Simulation summary

formula  space group  method  magnetic moment per atom [μB/atom]
SnGeO3  No. 148  r2SCAN+rVV10  0.00